Crystal, System, Method, Remark, Result
Pt(111)/wz-AlN(0001)/Pt(111) heterostructure under short-circuit conditions, "8 cation planes thick, fcc Pt strained to fit the film, single domain, with 1/3 F added for each outermost cation at its top interface, polarized toward the top interface", r²SCAN+rVV10, not checked against measurements; an electrode reconstructed, out-of-plane zero-field polarization of the structure in the film's middle (counted from the layered hexagonal structure) 133.3 μC/cm²; electric displacement field in the film's middle 131.9 μC/cm²; out-of-plane strain in the film's middle (relative to the bulk at the same in-plane lattice) -0.1 %
a shorted capacitor of polar (Pca21) ZrO2 (111) between Ru(0001) electrodes, "6 cation planes thick, hcp Ru strained to fit the film, abrupt single-domain model, polarization counted from cubic fluorite, with 1/2 F added for each outermost cation at its top interface, polarized toward the top interface", r²SCAN+rVV10, not checked against measurements; the film became distorted at an interface, out-of-plane zero-field polarization of the structure in the film's middle (counted from cubic fluorite) 40.0 μC/cm²; out-of-plane strain in the film's middle (relative to the bulk at the same in-plane lattice) -0.6 %; mean out-of-plane polar cation-anion offset in the bulk 0.17 Å
Pt(111)/wz-Al0.67Sc0.33N(0001)/Pt(111) heterostructure under short-circuit conditions, "8 cation planes, ordered alloy, rarer cation in zigzag chains, fcc Pt strained to fit, abrupt single-domain slab, top electrode terminated by an Ru plane in place of its first Pt plane, P pointing away from the top interface", r²SCAN+rVV10, not checked against measurements; an electrode reconstructed, out-of-plane zero-field polarization of the structure in the film's middle (counted from the layered hexagonal structure) 109.9 μC/cm²; electric displacement field in the film's middle 111.7 μC/cm²; out-of-plane strain in the film's middle (relative to the bulk at the same in-plane lattice) 0.5 %
"MFM capacitor at 0 V (ferroelectric: Pca21 Hf0.5Zr0.5O2 (111), both electrodes: Ir (111))", "6 cation planes thick, ordered alloy, fcc Ir strained to fit the film, abrupt single-domain model, polarization counted from cubic fluorite, with 1/2 O removed for each outermost cation at its top interface, polarized toward the top interface", r²SCAN+rVV10, not checked against measurements, out-of-plane zero-field polarization of the structure in the film's middle (counted from cubic fluorite) 31.4 μC/cm²; electric displacement field in the film's middle 31.1 μC/cm²; out-of-plane strain in the film's middle (relative to the bulk at the same in-plane lattice) 0.0 %; mean out-of-plane polar cation-anion offset in the bulk 0.17 Å
a shorted capacitor of polar (Pca21) ZrO2 (001) between W(110) electrodes, "8 cation planes thick, bcc W strained to fit the film, abrupt single-domain model, polarization counted from cubic fluorite, with 1/2 O added for each outermost cation at its top interface, polarized toward the top interface", r²SCAN+rVV10, not checked against measurements, out-of-plane zero-field polarization of the structure in the film's middle (counted from cubic fluorite) 50.7 μC/cm²; electric displacement field in the film's middle 49.9 μC/cm²; out-of-plane strain in the film's middle (relative to the bulk at the same in-plane lattice) 0.0 %; mean out-of-plane polar cation-anion offset in the bulk 0.29 Å
zero-bias MIM junction of FE HfO2(111) (Pca2_1) with Ru(0001) on both sides, "6 cation planes thick, hcp Ru strained to fit the film, abrupt single-domain model, polarization counted from cubic fluorite, with 1/2 O added for each outermost cation at its top interface, polarized toward the top interface", r²SCAN+rVV10, not checked against measurements, out-of-plane zero-field polarization of the structure in the film's middle (counted from cubic fluorite) 38.5 μC/cm²; electric displacement field in the film's middle 40.2 μC/cm²; out-of-plane strain in the film's middle (relative to the bulk at the same in-plane lattice) -0.1 %; mean out-of-plane polar cation-anion offset in the bulk 0.17 Å
Mo(110)/wz-Al0.67Sc0.33N(0001)/Mo(110) heterostructure under short-circuit conditions, "8 cation planes thick, ordered alloy with zigzag chains of the rarer cation, bcc Mo strained to fit the film, abrupt single-domain model, with Ta in place of the metal of the electrode's first plane at its top interface, polarized away from the top interface", r²SCAN+rVV10, not checked against measurements, out-of-plane zero-field polarization of the structure in the film's middle (counted from the layered hexagonal structure) 110.5 μC/cm²; electric displacement field in the film's middle 112.6 μC/cm²; out-of-plane strain in the film's middle (relative to the bulk at the same in-plane lattice) 0.5 %; mean out-of-plane polar cation-anion offset in the bulk 0.50 Å
a shorted capacitor of tetragonal (P42/nmc) ZrO2 (100) between Ni(001) electrodes, "8 cation planes thick, clamped to the polar phase's lattice, pseudocubic indices, fourfold axis in the plane along the polar phase's long axis, fcc Ni strained to fit the film, abrupt single-domain model", r²SCAN+rVV10, not checked against measurements, out-of-plane zero-field polarization of the structure in the film's middle (counted from cubic fluorite) 0.0 μC/cm²; electric displacement field in the film's middle 0.1 μC/cm²; out-of-plane strain in the film's middle (relative to the bulk at the same in-plane lattice) 0.1 %
"MFM capacitor at V = 0 (film: Pca21 Hf0.5Zr0.5O2 (001), both electrodes: TaN (111) with Ta termination)", "8 cation monolayers, ordered alloy, rock-salt TaN coherently strained to the film, ideal abrupt single-domain model, polarization with respect to cubic fluorite (Fm-3m), O-deficient top interface with 1/2 O missing per outermost cation, P toward the top interface", r²SCAN+rVV10, not checked against measurements; an electrode reconstructed, out-of-plane zero-field polarization of the structure in the film's middle (counted from cubic fluorite) 49.9 μC/cm²; electric displacement field in the film's middle 48.8 μC/cm²; out-of-plane strain in the film's middle (relative to the bulk at the same in-plane lattice) 0.1 %
tetragonal P4mm PbTiO3(001) ferroelectric capacitor with Ir(001) electrodes under short-circuit boundary conditions, "N = 16 cation planes, terminations TiO2 (bottom) and PbO (top), Ir electrodes, fcc, in-plane lattice set by the film, sharp interfaces, single domain, P toward the top interface", r²SCAN+rVV10, not checked against measurements, out-of-plane zero-field polarization of the structure in the film's middle 96.5 μC/cm²; electric displacement field in the film's middle 97.0 μC/cm²; out-of-plane strain in the film's middle (relative to the bulk at the same in-plane lattice) 0.8 %; mean out-of-plane polar cation-anion offset in the bulk 0.41 Å
"MFM capacitor at V = 0 (film: Pca21 HfO2 (001), both electrodes: TiN (111) with Ti termination)", "8 cation planes thick, rock-salt TiN strained to fit the film, abrupt single-domain model, polarization counted from cubic fluorite, with 1/2 O added for each outermost cation at its top interface, polarized toward the top interface", r²SCAN+rVV10, not checked against measurements, out-of-plane zero-field polarization of the structure in the film's middle (counted from cubic fluorite) 52.3 μC/cm²; electric displacement field in the film's middle 51.7 μC/cm²; out-of-plane strain in the film's middle (relative to the bulk at the same in-plane lattice) 0.0 %; mean out-of-plane polar cation-anion offset in the bulk 0.29 Å
(0001)-oriented wurtzite ZnO between short-circuited (110)-oriented IrAl electrodes, "film thickness 8 cation planes, CsCl-structured IrAl strained in-plane to match the film, atomically sharp interfaces, single-domain state", r²SCAN+rVV10, "not checked against measurements; the electrode is strained by up to 6.5%; an electrode reconstructed; a band edge is near the Fermi level in r2SCAN+rVV10, so carriers may spill into the film", out-of-plane zero-field polarization of the structure in the film's middle (counted from the layered hexagonal structure) 86.1 μC/cm²; electric displacement field in the film's middle 87.0 μC/cm²